DFT results

At the HSE06 level, Li2N2Ti (P-3m1) shows a computed min. direct gap of 2.59 eV.
According to r2SCAN, Li2Ni2N (P4/mmm) (remark: the magnetic order is undecided) has a maximum local magnetic moment of 0.47 Bohr magnetons, a magnetisation μ0M of 0.00 T, an abs(P(EF)) of 0.00 % and a lowest energy among non-FM spin configurations, referenced to FM of -2 meV per magnetic atom.
According to r2SCAN, B2S6Sr3 (C2/c) has a shear elastic modulus of 22 GPa and a tensile modulus of 56 GPa.
According to r2SCAN, Ir3NiY2 (R-3m) has a magnetization M of 0.0 μB/atom.
At the r2SCAN level, Mg (Im-3m) shows a ΔHf of 0.0 eV per atom.
At the BEEF-vdW level, Co2ZnZr2 (Immm) shows a computed Eg of 0.0 eV.
According to r2SCAN+rVV10, InNOZn (Pca21) has a mass density of 6.43 g/cm³, an energy relative to competing phases of 32 meV per atom and a cohesive energy per atom of 3.85 eV per atom.
At the r2SCAN level, IrMn3(10-10) (P63/mmc) shows an electron work function of 4.3 eV.
According to r2SCAN, NbRe (Cmmm) has a magnetization M of 0.0 μB/atom.
According to the study of a defect (r2SCAN+rVV10, along one configuration coordinate), Ag on Zn's site in Zn3TeSe2 (Cc) has a full width at half maximum of the defect emission at 300 K of 0.22 eV and a defect electron-phonon coupling strength (Huang-Rhys S) of 7.9.
At the r2SCAN level, PbZn15Si8O32 (P1) shows an ε∞ (r2SCAN) of 3.09.
At the PBEsol level, Zr2TiN3 (Immm) shows a shear elastic modulus of 165 GPa and a tensile modulus of 412 GPa.
According to r2SCAN, a neutral Ga-site vacancy (V(Ga)) in Dy2Ga3Pd4 (Cmce) (Ga-rich) has a formation enthalpy of 1.5 eV.
According to r2SCAN, Pb3Sc5(0001) (P63/mcm) has a surface formation energy of 1.0 J/m^2.
According to r2SCAN, Y2CTe (R-3m) has a magnetization M of 0.0 μB/atom.
According to r2SCAN, Ir7N16Pd (P1) has a shear elastic modulus of 203 GPa and a tensile modulus of 509 GPa.
According to r2SCAN, KO3Ta (Pnma) has a shear elastic modulus of 52 GPa and a tensile modulus of 127 GPa. As measured, KO3Ta (Pm-3m) has a shear modulus of 124 GPa and a Young's modulus of 316 GPa.
At the r2SCAN+U level, Ca7Ni12ReO32 (Cm) shows a volume per atom of 11 Å³ per atom.
According to r2SCAN, Mg6SSe5(131) (C2/m) has an ionization energy of 5.6 eV.
At the HSE06+D3 level, AgCdCuGeSe4 (I-4) shows a computed Eg of 0.9 eV.
According to HSE06 with spin-orbit coupling where it matters, at 300 K, ordered MgSnAs0.5P1.5 (C2) has a HSE06 density-of-states hole mass mdh of 0.60 m_0.
At the r2SCAN+U level, CaMnO4Sn (Imma) shows a volume per atom of 14 Å³ per atom.
According to HSE06 with spin-orbit coupling where it matters, at 300 K, ordered AlSb0.5As0.5 (P-4m2) has a HSE06 density-of-states hole mass mdh of 0.33 m_0.
According to r2SCANh, of the electrons alone, at long wavelengths, ordered AgCd0.5Zn1.5GaS4 (P1) has a refractive index n of 2.328 and a birefringence of 0.027.
At the r2SCAN level, ordered MgSn0.5Ge0.5N2(010) (Pmn21) shows an ionization energy of 4.9 eV.
At the the study of a defect (r2SCAN, against HSE06's band edges) level, the N interstitial (N(i)) in brookite O2Ti shows a defect formation energy for a midgap Fermi level, minimized over the allowed atomic chemical potentials of 4.89 eV and an energy to form the interstitial from its elemental reservoir at a mid-gap Fermi level of 3.86 eV.
According to RPBE, stannite-type CdCu2GeTe4(001) (remark: relaxed again to a volume 9% larger than its try's) has a hydrogen adsorption energy calculated with the RPBE functional of 0.96 eV, an E_ads of OH (RPBE) of 1.22 eV and a RPBE adsorption energy difference ΔE_H − ΔE_OH of -0.26 eV.
According to HSE06, BaO6Te2 (Cmcm) has a computed min. direct gap of 4.00 eV and a computed band gap including spin-orbit coupling of 3.43 eV.
At the r2SCAN+rVV10 level, interstitial Cu in Zn3Te2Se (Cc) (remark: may include the filling of a band) shows an Eb of one added Cu atom of -2.49 eV.
According to r2SCANh, Ti4Al3C6 (P63/mmc) has a computed Eg of 0.0 eV.
According to r2SCAN, LuMoO4 (P-1) (element: O) has a formation energy of a surface O vacancy of 4.36 eV.
According to r2SCAN, PrCu2Si (Cmcm) (remark: 4f moments left out) has a magnetization M of 0.0 μB/atom.